Computed values

| compound | case | theory | remark | result |
|---|---|---|---|---|
| β-SiC | Sn substitutional on Si neighboring a Si vacancy ($\mathrm{Sn_{Si}}$–$\mathrm{V_{Si}}$), in the lowest form on its migration path | DD-r2SCAN | not checked against measurements | relaxation volume for q = +1, E$_F$ at the VBM -1.9 Å^3; relaxation volume (charge state +1, electron reservoir at the CBM) -2.2 Å^3 |
| monoclinic HfO$_2$ | C substitutional on O neighboring a Ca substitutional on Hf ($\mathrm{C_{O}}$–$\mathrm{Ca_{Hf}}$), in its lowest form at each charge | DFT-r2SCAN | the pair may not be bound; not checked against measurements | relaxation volume for q = -3, E$_F$ at the VBM 17.6 Å^3; relaxation volume (charge state -3, electron reservoir at the CBM) 15.0 Å^3 |
| hexagonal GaN | Sn substitutional on Ga neighboring a Ga vacancy ($\mathrm{Sn_{Ga}}$–$\mathrm{V_{Ga}}$), in its lowest form at each charge | DFT-r2SCAN | not checked against measurements | relaxation volume in charge state 0 7.9 Å^3; biaxial strain coefficient of the formation energy, (001) plane, tensile strain positive, charge state q = 0 -157 meV/%; minimum ∂E$_{form}$/∂ε over orientations, uniaxial tension along [100] with lateral relaxation, charge state 0 -55 meV/%; strain sensitivity of the defect formation energy under [100] uniaxial tensile stress, signed maximum over orientations (q = 0) -50 meV/% |